Q: What does DFT-HSE06 give for Rb4RuO4 (space group C2/m)?
A: The calculated band gap is 1.95 eV.

Task: estimate the DFT-PBEsol result for MnNi5Sn2N2 (space group I4/mmm, #139) (remark: doubtful: the cell and its end members may not have kept one structure).
Answer: energy of mixing from Mn3SnN and Ni3SnN in the Pm-3m structure -18.16 meV/atom

Task: estimate the r2SCAN+SOC result for TiNb2N (space group P4/nmm, #129).
Answer: density of states within about 0.2 eV of the Fermi level 0.696 states/eV per atom

Task: estimate the DFT (LDA) result for CsK2Bi (space group Immm, #71).
Answer: energy of formation -0.56 eV per atom

Task: estimate the DFT-r2SCAN result for ordered ScSi0.5Ge0.5 (space group Pm, #6).
Answer: density 4.266 g/cm³, mean distance to the nearest neighbour 2.639 Å, mean distance from Si to its 2 nearest neighbours 2.514 Å and mean distance from Ge to its 2 nearest neighbours 2.514 Å

Q: What does DD-RSH-CAM give for 2H-zinc sulfide (+0.75% shear strain between [0001] and [1-100])?
A: The calculated band gap is 4.14 eV.
Measurements on unstrained ZnS (2H, P63mc) find a band gap of 3.91 eV (2 K, gap at Gamma).

Q: What does DFT-HSE06 give for Ni3PdIn8 (space group Pm-3m, #221)?
A: The volume is 20.2 Å³ per atom.

Q: What does DFT-r2SCAN give for Zr3Ag (space group Pm-3n, #223)?
A: The density is 7.417 g/cm³, the mean distance to the nearest neighbour is 2.856 Å, the lattice constant a is 5.549 Å and the mean distance from the Ag site to its 12 nearest neighbours is 3.102 Å.

Task: estimate the GAM result for lead telluride (space group P6_3/mmc, #194) (-0.8% uniaxial strain along [11-20]).
Answer: lowest optical phonon at the zone centre (negative if imaginary) -57.11 cm⁻¹

Task: estimate the DFT-r2SCAN result for CaHgO2 (space group R-3m, #166).
Answer: shear modulus (Hill average) 16.01 GPa, Young's modulus (Hill average) 44.90 GPa, elastic constant C11 97.99 GPa, elastic constant C12 38.87 GPa and elastic constant C13 56.89 GPa

Task: estimate the DFT-r2SCAN result for TaMo5 (space group Cmmm) (at 10 GPa) (remark: without LO-TO splitting).
Answer: top optical phonon 288 cm⁻¹

Q: What does HISS give for silver aluminate (space group I-42d, #122)?
A: The calculated band gap is 3.21 eV.
Measurements on AgAlO2 (β, cristobalite type) find a band gap of 2.83 eV.

Q: What does rVV10 give for HfZrTi2S8 (space group P3m1, #156)?
A: The lowest optical phonon at the zone centre (negative if imaginary) is -53.81 cm⁻¹.

Task: estimate the MS0 result for calcium scandate (space group Fd-3m, #227).
Answer: mean electron mass 0.90 electron masses

Task: estimate the DFT-PBEsol result for ZnAlBSe4 (space group I-4, #82).
Answer: lowest optical phonon at the zone centre (negative if imaginary) 82.62 cm⁻¹, mean electronic relative permittivity 6.996, long-wavelength refractive index (mean over directions) 2.645 and birefringence (extraordinary less ordinary index) 0.015

Task: estimate the DFT-r2SCAN result for Ta5Ru (space group C2/m).
Answer: lowest optical phonon at the zone centre (negative if imaginary) 119.8 cm⁻¹

Task: estimate the PET-OMat-S (machine-learned potential) result for KNiF2Cl2 (space group P4/mmm).
Answer: shear modulus (Hill average) 22.01 GPa, Young's modulus (Hill average) 56.01 GPa, elastic constant C11 87.38 GPa, elastic constant C12 15.75 GPa, elastic constant C13 22.77 GPa and elastic constant C33 72.12 GPa

Task: estimate the DFT-r2SCAN result for ScAl3N4 (space group R3m) (remark: without LO-TO splitting).
Answer: top optical phonon 832 cm⁻¹

Q: What does SOGGA give for TiNbC (space group R3m, #160)?
A: The volume is 13.3 Å³ per atom.

Q: What does PBEsol+U give for Mg3Se2Te (space group Imm2, #44)?
A: The hole mass (harmonic mean over directions) is 0.723 m_e.

Task: estimate the DFT-r2SCAN result for Fr2K2OBr2 (space group I4/mmm, #139).
Answer: energy of formation -1.69 eV per atom

Q: What does TM give for W2TaMo3 (space group P4mm, #99)?
A: The density of states within about 0.2 eV of the Fermi level is 0.481 states/eV per atom.

Q: What does PBEsol+SOC give for VRhPtZn (space group I-4m2, #119)?
A: The calculated band gap is 0.00 eV.

Task: estimate the DFT-r2SCAN result for ZrNbAl4 (space group F-43m, #216).
Answer: density of states within about 0.4 eV of the Fermi level 0.402 states/eV per atom

Task: estimate the GW (G0W0 from PBEsol) result for AuHSe (space group Aem2, #39).
Answer: calculated band gap 1.64 eV

Task: estimate the DFT-r2SCAN result for GaSbSSe3 (space group P1, #1).
Answer: mean electron mass 0.75 electron masses

Task: estimate the DFT-HSE06 result for ordered Si0.5Sn0.5 (space group P6_3mc, #186) (-1.5% biaxial strain in the (0001) plane).
Answer: strain normal to the (0001) plane 0.627 %

Q: What does DFT-r2SCAN give for V3W5 (space group Im-3m, #229)?
A: The lowest optical phonon at the zone centre (negative if imaginary) is 150.4 cm⁻¹.

Q: What does DFT-PBEsol give for YPt (space group Cmcm, #63) (remark: without LO-TO splitting)?
A: The top optical phonon is 174 cm⁻¹.

Q: What does HSE12s give for HfSi2C3 (space group P3m1, #156)?
A: The calculated smallest direct gap is 1.764 eV.

Q: What does DFT-r2SCAN give for AuB4 (space group R-3m, #166)?
A: The density of states within about 0.2 eV of the Fermi level is 0.302 states/eV per atom, the Drude plasma energy (mean over directions) is 5.327 eV, the Drude plasma energy (in the basal plane) is 5.435 eV, the Drude plasma energy (along c) is 5.104 eV, the resistivity times mean free path, ρλ (mean over directions) is 11.46 10⁻¹⁶ Ω m² and the resistivity times mean free path, ρλ (in the basal plane) is 11.39 10⁻¹⁶ Ω m².

Task: estimate the optB86b-vdW result for Y4P3Se (space group I4/mmm, #139).
Answer: energy of formation -1.83 eV per atom